Computed values

Sn on Hf's site next to a vacancy of O in monoclinic HfO2 (space group P21/c) (on the O site with 3 Hf neighbours at a mean 2.08 Å, net spin 0 μB at charge +2 and 1 μB at charge +1, in a metastable form at charge +1) was studied in DD-r2SCAN (remark: one charge is never the lowest (negative U); such values missed their lab check), where its E_em^vert (e⁻ capture, initial q = +2) equals 1.15 eV and its vertical defect-to-conduction-band transition energy, initial charge +1 equals 4.42 eV.

Within r2SCAN meta-GGA, the Zn_{Si} defect in beta-silicon nitride (net spin 2 μB at charge 0 and 1 μB at charge -1) (remark: such energies were too low in their lab check) is found to have an E_em^vert (e⁻ capture, initial q = 0) of 4.33 eV and a vertical photoionization energy for hole emission from charge state 0 of 0.66 eV.

The Sc_{Si} defect in Si (silicon) (net spin 0 μB at charge +1 and 1 μB at charge 0, in a metastable form at charge +1) was studied in r2SCAN meta-GGA (remark: one charge would lose its carrier to a band; such energies were too low in their lab check), where its E_em^vert (e⁻ capture, initial q = +1) equals 0.72 eV and its vertical photoionization energy for hole emission from charge state +1 equals 0.05 eV.

The Cu_{i} defect in α-quartz silicon dioxide (net spin 1 μB at charge +2 and 0 μB at charge +1, in a metastable form at charge +1) was studied in r2SCAN meta-GGA (remark: such energies were too low in their lab check), where its E_em^vert (e⁻ capture, initial q = +2) equals 4.80 eV and its vertical photoionization energy for hole emission from charge state +2 equals 1.80 eV.